reaction RuCp2* → Ru(Cp)* + (Cp)* on Ru(0001) / rev-vdW-DF2 (remark: the saddle is mainly another motion than the bond's breaking) / Ru-C distance in the transition state (breaking bond): 2.18 Å / magnitude of the transition state's imaginary frequency (rigid slab): 90 cm-1 / net Bader charge on the adsorbate in the transition state: -0.10 e / zero-point correction to the forward barrier: -0.10 eV